crystal  system  functional  remark  average net cation charge from Bader analysis in cation layer 7, counted from the face with positive bound charge [e]  average net cation charge from Bader analysis in cation layer 8, counted from the face with positive bound charge [e]
Pca2_1 Hf$_{0.5}$Zr$_{0.5}$O$_2$ (011) slab in vacuum (8 cation layers)  polar axis c, Hf and Zr in alternate planes, at +3% biaxial strain, with 1 × (OH⁻ added on the positive face and H⁺ added on the negative face) per 40 Å² cell  r²SCAN+rVV10  not checked against measurements  2.68  2.61